Calculated properties

compound  symmetry  case  method  remark  result
SnPtS4  #10  sheet, 3 layers  HSE06@PBE  -  computed smallest direct gap 2.090 eV
Si2CGe(11-20)  #160  6.9 Å film  DFT (r2SCAN)  -  work function 4.62 eV
CoCu3  Pmmm  (110) surface, 4.1 Å film  EAM (force field)  -  surface energy 1.61 J/m2
güggenite (MgCu2O3)  -  -  DFT (PBEsol)  -  net moment 0.01 μB/atom
ordered Cd0.6Hg0.4Se0.2Te0.8(100)  #119  4.6 Å film  PET-OMAD-S+D3(BJ) (machine-learned potential)  -  surface energy 0.40 J/m2
Be4PdZn  #216  aluminum substituting for zinc, 1 in 4  vdW-DF-C09  doubtful: it includes the strain energy of another functional's geometry  substitution energy -0.28 eV
Fe2CoPd  #123  -  PET-OMat-S (machine-learned potential)  -  volume 12.7 Å³/atom
rock-salt ZrN(110)  #225  4.8 Å film  DFT (PBE)  doubtful: it includes the strain energy of another functional's geometry  surface energy 2.67 J/m2
TiMo6  #2  neutral carbon interstitial defect, 28-atom cell  DFT (PBE)  -  density of states within about 0.4 eV of the Fermi level 0.619 states/eV per atom
GeSi4  Cm  Sb substituting for Si (site 1 of 8), 1 in 24  DFT (PBE)  -  lattice constant a 6.832 Å; lattice constant b 3.932 Å; lattice constant c 16.14 Å; mean distance from the doped site to its 4 nearest neighbours 2.605 Å; change in volume per atom 1.655 %
WMoN2  P3m1  Cl substituting for N (site 3 of 4), 1 in 16  DFT (r2SCAN)  -  substitution energy 4.58 eV
ordered Hf0.6Zr0.4S0.6Se1.4  #156  neutral missing zirconium atom (site 1 of 2), 45-atom cell, from the pure elements  rVV10  doubtful  defect formation energy 6.94 eV